First-principles data

## ZnLi3 (Pm-3m), on the lattice of ZnAg3
PET-OMAD-S (machine-learned potential) results
lowest optical phonon at the zone centre (negative if imaginary): 192.2 cm⁻¹

## AsOF (P21)
PET-OMat-S+D3(BJ) (machine-learned potential) results
volume: 17.0 Å³ per atom

## ScPd2Ga (P4/mmm)
HSE06 hybrid DFT results
remark: without LO-TO splitting
highest zone-center phonon frequency: 266 cm⁻¹

## ZrRuSe (F-43m)
r2SCAN meta-GGA results
volume: 18.7 Å³ per atom

## ordered Ga0.25Al0.75P0.25As0.75 (Cm), -1.5% biaxial strain in the (010) plane
DFT (PBEsol) results
volume: 21.7 Å³ per atom

## CeFeGe3 (I4mm), -1% uniaxial strain along [001]
r2SCAN meta-GGA results
remark: doubtful: the average over energy may be far from the value at the Fermi level itself, and can even change the other way
density of states within about 0.2 eV of the Fermi level: 0.852 states/eV per atom

## Ca4H6BrCl (C2/m)
r2SCAN meta-GGA results
formation energy: -1.15 eV per atom

## ScSn2 (Cmcm)
HSE06 hybrid DFT results
calculated band gap: 0.00 eV

## ZrPtGe (P-62m)
DFT (PBEsol) results
elastic constant C33: 259.3 GPa
elastic constant C44: 97.49 GPa
Poisson's ratio (Hill average): 0.364
longitudinal speed of sound in a polycrystal: 4.673 km/s
transverse speed of sound in a polycrystal: 2.161 km/s
elastic Debye temperature: 282.6 K

## ordered GaSe0.75S1.25 (P1), +1.2% biaxial strain in the (001) plane
DFT (PBEsol) results
energy relative to the unstrained cell: 1.138 meV/atom
mean in-plane stress, positive in tension: 0.667 GPa

## Ca2Rh (I4/mcm)
PET-OMat-S (machine-learned potential) results
formation energy: -0.34 eV per atom

## BeSnP2 (I-42d)
LAK results
calculated band gap: 1.56 eV